Calculated properties

At the ωB97X-D3(BJ) level, gaseous B(OMe)2⁻ (singlet, anion of: dimethoxoboron) shows a B-O distance (center to ligand) of 1.414 Å and a O-B-O angle of 106 degrees. At the r2SCAN-D4//ωB97X-D3(BJ) level, the gas-phase dissociative electron attachment e⁻ + SbCl2 → SbCl + Cl⁻ (remark: not checked against measurements) shows a thermochemical threshold energy at 0 K of -0.30 eV. According to DD-RSH-CAM, the Co_Ga defect in ordered Ga0.125Al0.875N [Cm] (chemically ordered alloy) (remark: this method missed its lab check) has a highest stable charge of 1 e and a lowest stable charge of -1 e. According to HSE06 hybrid DFT, a N2 molecule at an interstitial site in amorphous InGaZnO with an In:Ga:Zn ratio of 10:1:1 (at a site beside a void where it rests at charge 0 as an N2 molecule, with N bonded to In at 2.64 Å, and N bonded to In at 2.47 Å, Fermi level at the conduction band minimum, against N2 gas) (remark: a learned potential made the glass; not checked against measurements; without dispersion; one site in one model; includes a lasting rearrangement of the glass) has a formation energy (charge 0) of 1.75 eV. According to LAK ΔSCF on r2SCAN geometries, a Ga atom (neighbours O at 1.81, 1.87 and 1.93 Å; H at 1.56 Å; nearest metal Zn at 2.87 Å; 1.56 Å from the defect) at an O vacancy holding one H (charge +1; as H on metal; the missing O was bonded to 1 In, 1 Ga and 1 Zn; nearest metals Ga at 1.9 Å, Zn at 2.3 Å, In at 2.6 Å, Zn at 3.0 Å and In at 3.5 Å) in amorphous In-Ga-Zn-O (In:Ga:Zn = 4:2:3) (remark: not checked against measurements; a learned potential made the glass; without the cell's charged background, about 0.2 eV higher per unit of positive charge) has a core-level Ga 2p binding-energy shift (relative to its element's mean in the defect-free film) of 0.22 eV. At the rev-vdW-DF2//r2SCAN+rVV10 level, the reaction C4H10O3P* + H2O → BuPO3H2 + OH* at a full inhibitor layer of butylphosphonic acid (bound by BuPO3H2 + OH* → PC4H10O3* + H2O; 4.7 per nm²) on non-crystalline Ta2O5 with 4.7 surface OH groups per square nanometer (1.27 nm² supercell) (remark: r2SCAN+rVV10 missed its lab check on layers' densities and losses; one patch of a glass that a learned potential made; the reference surface relaxed to a lower form; the slab has a lower form) shows a reaction energy (from the separated reactants to the adsorbed products) of -0.28 eV, a reaction energy (from the separated reactants to the separated products) of 1.19 eV and a desorption energy of the gaseous product of 1.46 eV. At the transition-state theory on r2SCAN+rVV10 level, the reaction Hf(OiPr)4 → C12H27HfO4* + H* (by C-H scission, with the H going to the surface's N; Hf(OiPr)4 = tetraisopropoxohafnium) on bare TiN(100) surface (1.78 nm² slab cell, gas phase at 10 Pa) (remark: this method missed its lab check on sticking probabilities; the product can fall back, so it assumes a further step that takes 1 s) shows a log10 of the net rate per site in s⁻¹, ignoring competing reactions (150 °C) of -12.8, a log10 of the net rate per site in s⁻¹, ignoring competing reactions (250 °C) of -10.4, a log10 of the net rate per site in s⁻¹, ignoring competing reactions (350 °C) of -8.8 and a log10 of the net rate per site in s⁻¹, ignoring competing reactions (450 °C) of -7.7. At the PBEsol on r2SCAN+rVV10 geometries level, a free-standing (011) film of 8 cation layers cut from monoclinic (P21/c) HfO2 (with 5 H2O taken up on each face per 37 Å² cell) (remark: the same calculation in r2SCAN+rVV10 missed its lab check) shows a surface energy (mean of both faces, relative to the crystal and free H2O at 0 K) of -0.9 J/m² and an energy change from the bare film (per H2O taken up, negative if favorable) of -1.175 eV. At the r2SCAN meta-GGA level, the Σ93 (825)[11-2] symmetric tilt grain boundary in fcc Rh (remark: not checked against measurements) shows a work of separation to the crystal's plain, relaxed faces of 3.88 J/m² and a work of cleaving the perfect crystal on the boundary's planes of 5.45 J/m². At the transition-state theory on optB88-vdW//r2SCAN+rVV10 level, Mo(CO)6 adsorbed on a full inhibitor layer of butylphosphonic acid (bound by BuPO3H2 + OH* → PC4H10O3* + H2O; 3.4 per nm²), less one molecule per cell, on amorphous SiO2 with 4.1 OH per nm² (1.45 nm² cell, gas at 10 Pa) (remark: not checked against measurements; one patch of a glass that a learned potential made; the slab has a lower form; with estimated vibrations) shows a log10 of the equilibrium fractional coverage by the intact molecule, ignoring reactions (250 °C) of -1.3. According to rev-vdW-DF2//r2SCAN+rVV10, the reaction Mg(C5H5)2(g) + H* → MgC5H5* + C5H6(g) (exchange with a surface group; the molecule's C atom bonds to the surface group's H atom, and the rest of the molecule stays on the surface) at a surface Al atom on H-covered AlN(0001) (H on three top atoms in four, 1.00 nm² cell) (remark: not checked against measurements; other bonds change too; the product isn't quite the equation's) has a reaction energy (from the separated reactants to the separated products) of 0.90 eV and a desorption energy of the gaseous product of 3.34 eV. According to r2SCAN-D4//ωB97X-D3(BJ), the gas-phase dissociative electron attachment e⁻ + BCl2(O2CH) → BCl(O2CH)⁻ + Cl (remark: not checked against measurements) has a thermochemical threshold energy at 0 K of 3.20 eV.